Computed values

wurtzite-structure AlN with 8.33% of its cation sites occupied by In, (0001)-oriented film at -2% biaxial strain, single Al$_{44}$In$_{4}$N$_{48}$ special quasirandom structure, monodomain by r2SCAN+rVV10 (remark: not checked against measurements) => piezoelectric constant e33 1.12 C/m², piezoelectric constant e31 -0.71 C/m², piezoelectric constant e15 -0.48 C/m², piezoelectric constant e31,f of a clamped film -1.00 C/m²
wurtzite AlN with Sb on 25% of the cation sites, stress-free, one quasi-random Al36Sb12N48 cell, single domain by r2SCAN+rVV10 (remark: not checked against measurements) => piezoelectric constant e33 0.17 C/m², piezoelectric constant e31 0.30 C/m², piezoelectric constant e15 -0.19 C/m², piezoelectric constant e31,f of a clamped film 0.24 C/m²
Pca2₁ HfO$_{2}$ with 12.5% Ti on the cation sites, (001)-oriented film, ε = +2% (biaxial), one Hf$_{28}$Ti$_{4}$O$_{64}$ special quasirandom structure, monodomain, x1 along the long cell axis, x3 along P referenced to fluorite by GGA-PBEsol (remark: not checked against measurements) => piezoelectric constant e33 -2.82 C/m², piezoelectric constant e31 -5.44 C/m², piezoelectric constant e32 -3.07 C/m², piezoelectric constant e15 -0.86 C/m², piezoelectric constant e24 0.39 C/m²
wurtzite AlN co-doped with Ca (8.33% of cation sites) and Ta (4.17% of cation sites), zero pressure, one Al$_{42}$Ca$_{4}$Ta$_{2}$N$_{48}$ SQS, single-domain state by r²SCAN (remark: not checked against measurements) => piezoelectric constant e33 1.63 C/m², piezoelectric constant e31 -0.56 C/m², piezoelectric constant e15 -0.32 C/m², piezoelectric constant e31,f of a clamped film -1.18 C/m²
wurtzite GaN co-doped with Ca (12.5% of cation sites) and Ti (12.5% of cation sites), zero pressure, one Ga$_{36}$Ca$_{6}$Ti$_{6}$N$_{48}$ SQS, single-domain state by DFT-LDA (remark: not checked against measurements) => piezoelectric constant e33 1.22 C/m², piezoelectric constant e31 -0.41 C/m², piezoelectric constant e15 -0.29 C/m², piezoelectric constant e31,f of a clamped film -0.92 C/m²
wurtzite-structure GaN with 8.33% of its cation sites occupied by Lu, (0001)-oriented film at +1% biaxial strain, single Ga$_{44}$Lu$_{4}$N$_{48}$ special quasirandom structure, monodomain by r²SCAN (remark: not checked against measurements) => piezoelectric constant e33 1.14 C/m², piezoelectric constant e31 -0.37 C/m², piezoelectric constant e15 -0.21 C/m², piezoelectric constant e31,f of a clamped film -0.73 C/m²
Pca2₁ HfO$_{2}$ with 25% Sn on the cation sites, stress-free, one Hf$_{24}$Sn$_{8}$O$_{64}$ SQS, monodomain, 1 = long axis, 3 = polarization direction with fluorite as the nonpolar reference by DFT-LDA (remark: not checked against measurements) => piezoelectric constant e33 -2.13 C/m², piezoelectric constant e31 -2.76 C/m², piezoelectric constant e32 -1.70 C/m², piezoelectric constant e15 -0.42 C/m², piezoelectric constant e24 0.38 C/m²
polar Pca2₁ Hf$_{0.5}$Zr$_{0.5}$O$_{2}$ containing Gd on 6.25% of cation sites together with compensating O-site vacancies on 1.56% of O sites, (001)-oriented film, ε = +2% (biaxial), one Hf$_{15}$Zr$_{15}$Gd$_{2}$O$_{63}$ special quasirandom structure, monodomain, x1 along the long cell axis, x3 along P referenced to fluorite by r²SCAN (remark: not checked against measurements) => piezoelectric constant e33 -2.02 C/m², piezoelectric constant e31 -3.26 C/m², piezoelectric constant e32 -2.06 C/m², piezoelectric constant e15 -0.63 C/m², piezoelectric constant e24 0.40 C/m²
polar Pca2₁ Hf$_{0.5}$Zr$_{0.5}$O$_{2}$ containing Mg on 3.12% of cation sites together with compensating O-site vacancies on 1.56% of O sites, (001)-oriented film, ε = +3% (biaxial), one Zr$_{16}$Hf$_{15}$MgO$_{63}$ special quasirandom structure, monodomain, x1 along the long cell axis, x3 along P referenced to fluorite by DFT-LDA (remark: not checked against measurements) => piezoelectric constant e33 -2.29 C/m², piezoelectric constant e31 -2.84 C/m², piezoelectric constant e32 -1.96 C/m², piezoelectric constant e15 -0.57 C/m², piezoelectric constant e24 0.47 C/m²
polar orthorhombic (Pca21) HfO2 with Ba on 3.12% of the cation sites and compensating vacancies on 1.56% of the O sites, (111) film at -2% biaxial strain, one quasi-random Hf31BaO63 cell, single domain, axis 1 the long one and 3 along the polarization as counted from fluorite by r²SCAN (remark: not checked against measurements) => piezoelectric constant e33 -1.66 C/m², piezoelectric constant e31 -1.43 C/m², piezoelectric constant e32 -1.74 C/m², piezoelectric constant e15 -0.20 C/m², piezoelectric constant e24 0.61 C/m²
hexagonal wurtzite AlN containing scandium on 50% of cation sites, arranged as whole columns along [0001], Al$_{24}$Sc$_{24}$N$_{48}$ supercell, zero stress, monodomain by HSE (remark: functionals disagree widely) => piezoelectric constant e33 3.54 C/m²
wurtzite AlN with B on 4.17% of the cation sites, (0001) film at -1% biaxial strain, one quasi-random Al46B2N48 cell, single domain by GGA-PBEsol (remark: not checked against measurements) => piezoelectric constant e33 1.36 C/m², piezoelectric constant e31 -0.68 C/m², piezoelectric constant e15 -0.39 C/m², piezoelectric constant e31,f of a clamped film -1.06 C/m²
polar Pca2₁ Hf$_{0.5}$Zr$_{0.5}$O$_{2}$ containing Ca on 3.12% of cation sites together with compensating O-site vacancies on 1.56% of O sites, stress-free, one Zr$_{16}$Hf$_{15}$CaO$_{63}$ SQS, monodomain, 1 = long axis, 3 = polarization direction with fluorite as the nonpolar reference by DFT-LDA (remark: not checked against measurements) => piezoelectric constant e33 -1.48 C/m², piezoelectric constant e31 -0.88 C/m², piezoelectric constant e32 -1.51 C/m², piezoelectric constant e15 -0.11 C/m², piezoelectric constant e24 0.72 C/m²
polar Pca2₁ ZrO$_{2}$ containing Zn on 9.38% of cation sites together with compensating O-site vacancies on 4.69% of O sites, stress-free, one Zr$_{29}$Zn$_{3}$O$_{61}$ SQS, monodomain, 1 = long axis, 3 = polarization direction with fluorite as the nonpolar reference by HSE (remark: not checked against measurements) => piezoelectric constant e33 -0.80 C/m², piezoelectric constant e31 -1.03 C/m², piezoelectric constant e32 -1.23 C/m², piezoelectric constant e15 -0.22 C/m², piezoelectric constant e24 0.52 C/m²
wurtzite Al$_{0.67}$Sc$_{0.33}$N co-doped with Ti on 4.17% of cation sites and C on 4.17% of anion sites, zero pressure, one Al$_{30}$Sc$_{16}$Ti$_{2}$C$_{2}$N$_{46}$ SQS, single-domain state by DFT-LDA (remark: not checked against measurements) => piezoelectric constant e33 3.09 C/m², piezoelectric constant e31 -0.82 C/m², piezoelectric constant e15 -0.22 C/m², piezoelectric constant e31,f of a clamped film -3.32 C/m²
wurtzite AlN co-doped with Be (16.7% of cation sites) and Ti (16.7% of cation sites), zero pressure, one Al$_{32}$Be$_{8}$Ti$_{8}$N$_{48}$ SQS, single-domain state by DFT-LDA (remark: not checked against measurements) => piezoelectric constant e33 2.70 C/m², piezoelectric constant e31 -0.60 C/m², piezoelectric constant e15 -0.17 C/m², piezoelectric constant e31,f of a clamped film -2.06 C/m²
wurtzite-structure ZnO with 50% of its cation sites occupied by Mg, zero pressure, one Zn$_{24}$Mg$_{24}$O$_{48}$ SQS, single-domain state by HSE (remark: not checked against measurements) => piezoelectric constant e33 1.41 C/m², piezoelectric constant e31 -0.60 C/m², piezoelectric constant e15 -0.42 C/m², piezoelectric constant e31,f of a clamped film -1.35 C/m²
Ce-doped polar orthorhombic (Pca2_1) HfO$_{2}$ with Ce on 12.5% of cation sites, the dopants filling adjacent cation planes normal to the polar phase's c axis in turn, no applied stress, Hf$_{28}$Ce$_{4}$O$_{64}$ model cell, single-domain crystal, axis convention: 1 the longest axis, 3 parallel to P on the fluorite-referenced branch by r²SCAN (remark: not checked against measurements) => piezoelectric constant e33 -1.38 C/m², piezoelectric constant e31 -1.78 C/m², piezoelectric constant e32 -1.55 C/m², piezoelectric constant e15 -0.22 C/m², piezoelectric constant e24 0.58 C/m²
Nb/N co-substituted polar orthorhombic HfO$_{2}$, Nb at 6.25% of the cation sublattice and N at 3.12% of the anion sublattice, stress-free, one Hf$_{30}$Nb$_{2}$O$_{62}$N$_{2}$ SQS, monodomain, 1 = long axis, 3 = polarization direction with fluorite as the nonpolar reference by GGA-PBEsol (remark: not checked against measurements) => piezoelectric constant e33 -1.32 C/m², piezoelectric constant e31 -1.84 C/m², piezoelectric constant e32 -1.59 C/m², piezoelectric constant e15 -0.32 C/m², piezoelectric constant e24 0.77 C/m²
wurtzite-structure Al$_{0.75}$Sc$_{0.25}$N with 8.33% of its cation sites occupied by Y, (0001)-oriented film at +1% biaxial strain, single Al$_{32}$Sc$_{12}$Y$_{4}$N$_{48}$ special quasirandom structure, monodomain by DFT-LDA (remark: not checked against measurements) => piezoelectric constant e33 2.96 C/m², piezoelectric constant e31 -0.80 C/m², piezoelectric constant e15 -0.26 C/m², piezoelectric constant e31,f of a clamped film -2.90 C/m²
polar Pca2₁ ZrO$_{2}$ containing Cr on 18.8% of cation sites together with compensating O-site vacancies on 4.69% of O sites, stress-free, one Zr$_{26}$Cr$_{6}$O$_{61}$ SQS, monodomain, 1 = long axis, 3 = polarization direction with fluorite as the nonpolar reference by r2SCAN+rVV10 (remark: not checked against measurements; the polar phase is strongly distorted) => piezoelectric constant e33 -1.71 C/m², piezoelectric constant e31 -0.17 C/m², piezoelectric constant e32 -0.85 C/m², piezoelectric constant e15 -0.03 C/m², piezoelectric constant e24 0.65 C/m²
wurtzite GaN with Sc on 25% of the cation sites, (0001) film at -2% biaxial strain, one quasi-random Ga36Sc12N48 cell, single domain by r²SCAN (remark: not checked against measurements) => piezoelectric constant e33 0.90 C/m², piezoelectric constant e31 -0.61 C/m², piezoelectric constant e15 -0.38 C/m², piezoelectric constant e31,f of a clamped film -0.97 C/m²
polar Pca2₁ HfO$_{2}$ containing Mg on 6.25% of cation sites together with compensating O-site vacancies on 3.12% of O sites, (001)-oriented film, ε = 0% (biaxial), one Hf$_{30}$Mg$_{2}$O$_{62}$ special quasirandom structure, monodomain, x1 along the long cell axis, x3 along P referenced to fluorite by r²SCAN (remark: not checked against measurements) => piezoelectric constant e33 -0.75 C/m², piezoelectric constant e31 -1.07 C/m², piezoelectric constant e32 -1.07 C/m², piezoelectric constant e15 -0.06 C/m², piezoelectric constant e24 0.62 C/m²
Pca2₁ Hf$_{0.5}$Zr$_{0.5}$O$_{2}$ with 6.25% Sn on the cation sites, (001)-oriented film, ε = +2% (biaxial), one Hf$_{15}$Zr$_{15}$Sn$_{2}$O$_{64}$ special quasirandom structure, monodomain, x1 along the long cell axis, x3 along P referenced to fluorite by GGA-PBEsol (remark: not checked against measurements) => piezoelectric constant e33 -2.33 C/m², piezoelectric constant e31 -3.47 C/m², piezoelectric constant e32 -2.12 C/m², piezoelectric constant e15 -0.63 C/m², piezoelectric constant e24 0.47 C/m²